Calculated properties

formula  functional  remark  result
CuZn(110) coating on Ga-terminated 211 MAX-type Ti2GaC(0001)  r2SCAN+rVV10  -  work of separation 2.65 J/m²; work of adhesion (at most twice the metal's surface energy) 2.65 J/m²; contact angle 50 degrees; spacing 2.07 Å
I4/mcm Fe2B(001) on R-3c TeO3(01-12)  r2SCAN+rVV10  this method failed a lab check: work of separation  work of separation 5.43 J/m²
P31c Si3N4(10-10) on P-4m2 CdZnTe2(100) [zincblende (110)]  r2SCAN+rVV10  -  work of separation 1.08 J/m²; shortest distance across 2.17 Å; interface dipole -0.15 eV
HfGe2(021) (Cmcm) grown on Th3Sb4(110) (I-43d)  r2SCAN+rVV10  this method failed a lab check: work of separation  work of separation 1.54 J/m²